Simulation summary

MnP-type NiSi (Pnma), (001) surface, 8.3 Å film
functional: DFT-PBEsol
surface energy: 2.11 J m⁻²

Cd5S3Se2 (I-4m2), (100) surface, 4.2 Å film
functional: DFT (r2SCAN)
surface energy: 0.35 J m⁻²

CdHgSTe (R3m), (11-20) facet, d_slab = 6.6 Å
functional: DFT-PBEsol
surface energy: 0.24 J m⁻²

antimony telluride (Immm), (100) facet, d_slab = 6.5 Å
functional: DFT (r2SCAN)
remark: doubtful: it includes the strain energy of another functional's geometry
surface energy: 0.19 J m⁻²

Cu2HfP2 (P-3m1), (0001) surface, 6.1 Å film
functional: DFT (r2SCAN)
remark: doubtful: it includes the strain energy of another functional's geometry
surface energy: 0.73 J m⁻²

half-Heusler ZrPdSn, (110) facet, d_slab = 11.2 Å
functional: MACE-MPA-0+D3(BJ) (machine-learned potential)
surface energy: 1.88 J m⁻²

L12 PdCu3 (Pm-3m), (111) facet, d_slab = 6.4 Å
functional: MEAM (force field)
surface energy: 1.30 J m⁻²

hafnium digermanide (Cmcm), (001) facet, d_slab = 3.8 Å
functional: MACE-MPA-0 (machine-learned potential)
surface energy: 1.18 J m⁻²

NiFe (C2/m), (100) surface, 4.1 Å film
functional: DFT-PBE
surface energy: 1.95 J m⁻²

NbWB2 (Amm2), (010) surface, 6.4 Å film
functional: DFT-PBE
remark: doubtful: it includes the strain energy of another functional's geometry
surface energy: 3.82 J m⁻²

α-quartz GeO2 (P3221), (0001) surface, 5.8 Å film
functional: DFT-PBE
surface energy: 1.53 J m⁻²

CoNi3B2 (Fmm2), (110) facet, d_slab = 3.6 Å
functional: PET-OMat-S (machine-learned potential)
surface energy: 2.25 J m⁻²

NiCu4 (C2/m), (001) facet, d_slab = 5.4 Å
functional: r2SCAN+rVV10
remark: doubtful: it includes the strain energy of another functional's geometry
surface energy: 2.07 J m⁻²

TiCuSb (P63/mmc), (11-20) facet, d_slab = 9.0 Å
functional: WC
remark: doubtful: it includes the strain energy of another functional's geometry
surface energy: 0.98 J m⁻²

Co2PtNi2 (R3m), (11-20) facet, d_slab = 3.9 Å
functional: DFT-PBEsol
surface energy: 2.49 J m⁻²

GaAl2P2N (Imm2), (100) facet, d_slab = 7.2 Å
functional: AM05
remark: doubtful: it includes the strain energy of another functional's geometry
surface energy: 0.91 J m⁻²

CsCl-type VFe, (110) facet, d_slab = 8.0 Å
functional: DFT-PBEsol
surface energy: 2.65 J m⁻²

Cd4HgS5 (R3m), (11-20) facet, d_slab = 6.3 Å
functional: PET-OMat-S+D3(BJ) (machine-learned potential)
surface energy: 0.54 J m⁻²

Cd3In (Immm), (010) surface, 8.3 Å film
functional: DFT-PBEsol
surface energy: 0.35 J m⁻²

TiHf2NbC4 (C2/m), (010) surface, 7.9 Å film
functional: DFT-PBE
remark: doubtful: it includes the strain energy of another functional's geometry
surface energy: 3.50 J m⁻²

orthorhombic platinum monogermanide, (001) facet, d_slab = 9.1 Å
functional: PET-MAD-S 1.6 (machine-learned potential)
surface energy: 1.14 J m⁻²

Tl2CdSnTe4 (I-42m), (100) facet, d_slab = 4.3 Å
functional: r2SCAN+rVV10
remark: doubtful: it includes the strain energy of another functional's geometry
surface energy: 0.32 J m⁻²

Ni2AsSb (P-6m2), (11-20) surface, 3.8 Å film
functional: MACE-MPA-0 (machine-learned potential)
surface energy: 0.66 J m⁻²

TaMoN2 (P-3m1), (10-10) facet, d_slab = 10.0 Å
functional: optB88-vdW
remark: doubtful: it includes the strain energy of another functional's geometry
surface energy: 2.32 J m⁻²

SnGeO4 (P-421m), (001) facet, d_slab = 6.1 Å
functional: RPBE+D3
remark: doubtful: it includes the strain energy of another functional's geometry
surface energy: 1.00 J m⁻²

BeCdHgSe3 (P3m1), (11-20) facet, d_slab = 4.1 Å
functional: DFT-PBEsol
surface energy: 0.17 J m⁻²

W2MoSi6 (Immm), (001) facet, d_slab = 14.5 Å
functional: DFT-PBE
surface energy: 2.69 J m⁻²

tetragonal strontium titanate, (100) facet, d_slab = 11.1 Å
functional: DFT-PBE
surface energy: 0.89 J m⁻²

Ga2AlSb3 (P3m1), (11-20) facet, d_slab = 6.6 Å
functional: DFT-PBE
surface energy: 0.50 J m⁻²

CdZnO2 (P3m1), (11-20) facet, d_slab = 5.1 Å
functional: DFT-PBEsol
surface energy: 0.82 J m⁻²

hexagonal close-packed technetium, (10-10) facet, d_slab = 11.8 Å
functional: DFT (r2SCAN)
remark: doubtful: it includes the strain energy of another functional's geometry
surface energy: 2.63 J m⁻²

HfTiN2 (P4/mmm), (110) facet, d_slab = 4.4 Å
functional: DFT-PBE
surface energy: 1.38 J m⁻²